According to TASK, V_O near the a-La₂O₃/a-HfO₂ interface (at a depth of 0.5 Å in amorphous La₂O₃ from interface 1, with 1 Hf and 3 La nearest neighbors) (remark: one site in one model; the glass itself may hold the carrier; the same calculation in HSE06 missed its lab check) has a (-1/-2) charge transition level above the a-La₂O₃ VBM of 4.22 eV.
At the DFT-HSE06 level, O vacancy with added H near the amorphous La₂O₃/amorphous SiO₂ interface (distance from interface 1 into the amorphous La₂O₃: 3.1 Å) (remark: one site in one model; the passivant doesn't stay bonded at the defect; includes a wider rearrangement of the stack; this method missed its lab check) shows a (+3/+1) charge transition level above the a-La₂O₃ VBM of 3.06 eV.